DFT results

rhombohedral Y5N3P2 (space group R-3m)
functional: DFT (LDA)
average DOS within approximately ±0.2 eV of the Fermi level: 0.169 states/eV per atom

In3AlNSb3 (space group Pmm2), +1% biaxial strain in the (001) plane, other dimensions held
functional: PBE+D3(BJ)
average DOS within approximately ±0.2 eV of the Fermi level: 0.197 states/eV per atom
total energy per atom referenced to zero strain: 2.024 meV atom⁻¹
half-trace of the in-plane stress tensor (compression negative): 1.157 GPa

trigonal TaSn2S4Se2 (space group P-3m1)
functional: optB88-vdW
average DOS within approximately ±0.2 eV of the Fermi level: 0.258 states/eV per atom

monoclinic ordered Ta0.5Nb0.5N (space group C2/m), +3% (001) biaxial strain, out-of-plane dimension fixed
functional: DFT-PBE
average DOS within approximately ±0.2 eV of the Fermi level: 0.202 states/eV per atom
total energy per atom referenced to zero strain: 42.95 meV atom⁻¹
half-trace of the in-plane stress tensor (compression negative): 19.75 GPa

WMo (space group Cmme), -0.8% biaxial strain in the (001) plane
functional: DFT-PBEsol
average DOS within approximately ±0.2 eV of the Fermi level: 0.547 states/eV per atom
half-trace of the in-plane stress tensor (compression negative): -4.213 GPa

trigonal In2GaSb3 (space group P3m1)
functional: SCAN
remark: doubtful
average DOS within approximately ±0.2 eV of the Fermi level: 0.026 states/eV per atom

orthorhombic SnHfSe4 (space group Cmmm)
functional: DFT-PBE
average DOS within approximately ±0.2 eV of the Fermi level: 0.204 states/eV per atom

trigonal ordered ReS1.5Se0.5 (space group P3m1)
functional: LDA+SOC
average DOS within approximately ±0.2 eV of the Fermi level: 0.737 states/eV per atom

orthorhombic Mg2CuO3 (space group Immm)
functional: DFT-PBEsol
average DOS within approximately ±0.2 eV of the Fermi level: 0.546 states/eV per atom
spin polarization near EF: -50.06 %
largest atomic spin magnetic moment: 0.402 μB

AuCu3-type YSn3 (space group Pm-3m), -1.2% uniaxial strain along [111]
functional: DFT-PBEsol
remark: doubtful
average DOS within approximately ±0.2 eV of the Fermi level: 0.484 states/eV per atom

rhombohedral Ir6Pt (space group R-3m)
functional: DFT-PBE
average DOS within approximately ±0.2 eV of the Fermi level: 1.091 states/eV per atom

V6CoNi (space group Pm-3), +2% uniaxial strain along [001]
functional: DFT-PBEsol
average DOS within approximately ±0.2 eV of the Fermi level: 1.063 states/eV per atom
total energy per atom referenced to zero strain: 5.081 meV atom⁻¹
uniaxial stress (tension positive): 6.812 GPa

Ni3Cu3In2 (space group R-3m)
functional: DFT-PBEsol
average DOS within approximately ±0.2 eV of the Fermi level: 0.568 states/eV per atom

trigonal RuMo2Si6 (space group P-3m1), under 6 GPa
functional: PBEsol+SOC
average DOS within approximately ±0.2 eV of the Fermi level: 0.535 states/eV per atom

hexagonal CoAg (space group P-6m2)
functional: optB88-vdW
average DOS within approximately ±0.2 eV of the Fermi level: 1.054 states/eV per atom
mean carrier speed at the Fermi energy: 3.175 10⁵ m/s
spin polarization near EF: -71.80 %
largest atomic spin magnetic moment: 1.713 μB

tetragonal MoSi2, +1.5% equibiaxial strain in (110)
functional: PBEsol+SOC
average DOS within approximately ±0.2 eV of the Fermi level: 0.098 states/eV per atom

hexagonal FeSn (space group P6/mmm), keeping the FeGe lattice
functional: DFT-r2SCAN
average DOS within approximately ±0.2 eV of the Fermi level: 0.501 states/eV per atom
spin polarization near EF: -13.71 %
largest atomic spin magnetic moment: 1.968 μB
experimental value: unstrained FeSn (B35, P6/mmm): ordered moment 1.5 μB (for Fe, 77 K)

orthorhombic SrTiPt2Ga2 (space group Imm2)
functional: DFT-PBEsol
average DOS within approximately ±0.2 eV of the Fermi level: 0.672 states/eV per atom

GaB2N2Sb (space group Cm)
functional: optB86b-vdW
average DOS within approximately ±0.2 eV of the Fermi level: 0.284 states/eV per atom

monoclinic NbW2TaSi5 (space group Cm)
functional: rev-vdW-DF2
average DOS within approximately ±0.2 eV of the Fermi level: 0.388 states/eV per atom

RuVO4 (space group Cmmm), +1% biaxial strain in the (001) plane
functional: PBEsol+U
average DOS within approximately ±0.2 eV of the Fermi level: 0.537 states/eV per atom
total energy per atom referenced to zero strain: 2.284 meV atom⁻¹
half-trace of the in-plane stress tensor (compression negative): 4.356 GPa

rock-salt ScSb (space group Fm-3m)
functional: DFT (LDA)
average DOS within approximately ±0.2 eV of the Fermi level: 0.188 states/eV per atom
mean carrier speed at the Fermi energy: 6.403 10⁵ m/s

tetragonal TlGaBi2 (space group P4/mmm)
functional: DFT-PBE
average DOS within approximately ±0.2 eV of the Fermi level: 0.472 states/eV per atom
mean carrier speed at the Fermi energy: 7.023 10⁵ m/s

trigonal Pt2Al3 (space group P-3m1), under 8 GPa
functional: DFT (LDA)
average DOS within approximately ±0.2 eV of the Fermi level: 0.165 states/eV per atom